First-principles data

clean Cu(111), N atom (bonded to 2 H and C, and to Cu of the surface) of intact adsorbed BuNH2, adsorbate coverage of 1.14 per nm²; r2SCAN ΔSCF on r2SCAN+rVV10 geometries (remark: not checked against measurements); core-level N 1s binding-energy shift (relative to N bonded to 2 H and C in gaseous BuNH2, after adding the adsorbate-free surface's work function) -0.13 eV; initial-state part of the N 1s shift (relative to N bonded to 2 H and C in gaseous BuNH2, after adding the adsorbate-free surface's work function) 2.78 eV; final-state (screening) part of the N 1s shift (relative to N bonded to 2 H and C in gaseous BuNH2, after adding the adsorbate-free surface's work function) -2.91 eV